First-principles data

[DFT (PBEsol)] Ge6SnSe8, two-dimensional structure: unit-cell parameter a = 9.084 angstrom, unit cell dimension b = 9.084 angstrom, thickness d from the bottommost to the topmost atom = 3.002 angstrom
[r2SCAN meta-GGA] MnFeSn4 (I422), Cr substituting for Mn, 1 in 4: unit-cell parameter a = 6.669 angstrom, lattice parameter c = 5.400 angstrom, ⟨d⟩ from the doped site to its 10 NNs = 2.818 angstrom, per-atom volume change ΔV/V0 = -0.426 %
[r2SCAN meta-GGA] MnMg2CaSe4 (#69), substitutional phosphorus impurity at the selenium site (next to 1 Ca, 4 Mg and 1 Mn), 1/16 substitution: unit-cell parameter a = 7.958 angstrom, unit cell dimension b = 7.963 angstrom, lattice parameter c = 10.97 angstrom, ⟨d⟩ from the doped site to its 6 NNs = 2.689 angstrom, per-atom volume change ΔV/V0 = -0.808 %
[r2SCAN meta-GGA] GaPt2Fe (#139): unit-cell parameter a = 3.926 angstrom, lattice parameter c = 7.398 angstrom
[r2SCAN meta-GGA] PtPdGe (#157): unit-cell parameter a = 6.590 angstrom, lattice parameter c = 3.676 angstrom
[r2SCAN meta-GGA] Al3Ga4As7 (#1), substitutional tin impurity at the aluminum site (site 2 of 2), 1/6 substitution: unit-cell parameter a = 5.730 angstrom, unit cell dimension b = 6.980 angstrom, lattice parameter c = 9.063 angstrom, ⟨d⟩ from the doped site to its 4 NNs = 2.638 angstrom, per-atom volume change ΔV/V0 = 2.632 %
[r2SCAN meta-GGA] Si2GeSn (Pmm2), As substituting for Sn (next to 2 Ge and 2 Sn), 1 in 8: unit-cell parameter a = 4.025 angstrom, unit cell dimension b = 4.069 angstrom, lattice parameter c = 11.60 angstrom, ⟨d⟩ from the doped site to its 4 NNs = 2.593 angstrom, per-atom volume change ΔV/V0 = -1.177 %
[r2SCAN meta-GGA] Sc2Se3 (Pnma): unit-cell parameter a = 10.59 angstrom, unit cell dimension b = 3.786 angstrom, lattice parameter c = 10.63 angstrom, volumetric mass density = 5.091 g/cm^3, mean nearest-neighbour distance = 2.755 angstrom, avg. distance from Se to its 4 NNs = 2.783 angstrom; vs measured: Sc2Se3 (Sc2S3 type, orthorhombic, Fddd): density = 4.55 g/cm³ (298 K)